DFT results

r²SCAN+rVV10 run on butanal adsorbed on amorphous SiO2 with 4.1 OH per nm², coverage 0.69 per nm², intact (remark: one small patch, and a learned potential made the glass; the surface is metastable, as it has a lower form; at best metastable, as a reacted form is lower in r2SCAN+rVV10) finished: Bader charge on the adsorbate (net, positive for electron loss) = 0.05 e, vacuum-level change caused by the adsorbate = 0.20 eV
r²SCAN+rVV10 run on Ti(OMe)4 adsorbed on fluorinated α-Al2O3(0001), with 15.3 bridging F per nm², coverage 0.73 per nm², intact finished: Bader charge on the adsorbate (net, positive for electron loss) = 0.04 e, vacuum-level change caused by the adsorbate = -0.51 eV
rev-vdW-DF2 run on SiHOC(CH3)(CHC(CH3)(O))/Rh(211) (remark: a bond is so stretched that an adsorbate may be little more than its pieces; some starts fell apart, so it may be short-lived) finished: Bader charge on the adsorbate (net) = 0.39 e, work function change upon adsorption at one adsorbate per 1.07 nm² = -0.59 eV, maximum harmonic vibrational wavenumber of the adsorbate = 3032 1/cm
r²SCAN+rVV10 run on pyrrole adsorbed on 4H-SiC(0001), with one OH on each top Si atom, coverage 1.02 per nm², intact (remark: an idealized termination) finished: Bader charge on the adsorbate (net, positive for electron loss) = 0.03 e, vacuum-level change caused by the adsorbate = 0.25 eV
rev-vdW-DF2 run on C(CHCH2)CHCHCHCH ring adsorbed on Al/Ir-terminated IrAl(110) finished: Bader charge on the adsorbate (net) = -0.69 e, work function change upon adsorption at one adsorbate per 1.02 nm² = -0.94 eV, maximum harmonic vibrational wavenumber of the adsorbate = 3084 1/cm
rev-vdW-DF2 run on Nb(CH3NCH2)(N(CH3)2)* on Si-terminated NbSi2(10-12) finished: Bader charge on the adsorbate (net) = -0.84 e, work function change upon adsorption at one adsorbate per 1.53 nm² = -1.11 eV, maximum harmonic vibrational wavenumber of the adsorbate = 3007 1/cm
r²SCAN+rVV10 run on acetone adsorbed on bare Mo(110), coverage 0.89 per nm², intact finished: Bader charge on the adsorbate (net, positive for electron loss) = -0.93 e, adsorbate-induced work-function shift, Δφ = -0.58 eV
r²SCAN+rVV10 run on AlMe3 adsorbed on fluorinated MgO(111), with 13.1 bridging F per nm², coverage 1.09 per nm², intact finished: Bader charge on the adsorbate (net, positive for electron loss) = 0.04 e, vacuum-level change caused by the adsorbate = 0.36 eV
rev-vdW-DF2 run on BF adsorbate on Ir(111) finished: Bader charge on the adsorbate (net) = 0.25 e, work function change upon adsorption at one adsorbate per 1.03 nm² = 0.18 eV, maximum harmonic vibrational wavenumber of the adsorbate = 1269 1/cm
rev-vdW-DF2 run on Ru(CH3C(CH2)C(CH2)CH2) adsorbed on Ru(10-15) finished: Bader charge on the adsorbate (net) = -0.38 e, work function change upon adsorption at one adsorbate per 1.35 nm² = -0.51 eV, maximum harmonic vibrational wavenumber of the adsorbate = 3084 1/cm
rev-vdW-DF2 run on SiCl2CH3 on the mixed silicon/titanium-terminated Ti5Si3 (0001) surface (remark: the program warned about an electronic state) finished: Bader charge on the adsorbate (net) = -0.82 e, work function change upon adsorption at one adsorbate per 1.44 nm² = -0.15 eV, maximum harmonic vibrational wavenumber of the adsorbate = 3041 1/cm
rev-vdW-DF2 run on N(CH3)2/γ-TiAl(110) (Al-terminated) finished: Bader charge on the adsorbate (net) = -0.94 e, work function change upon adsorption at one adsorbate per 1.37 nm² = -0.36 eV, maximum harmonic vibrational wavenumber of the adsorbate = 3009 1/cm